GeH⁺ + CF<sub>3</sub>⁻ channel in the electron-impact ion-pair dissociation of gas-phase GeH(CF<sub>3</sub>) by r2SCAN-D4//ωB97X-D3(BJ) (remark: not checked against measurements) -> thermodynamic threshold (T = 0 K) 8.99 eV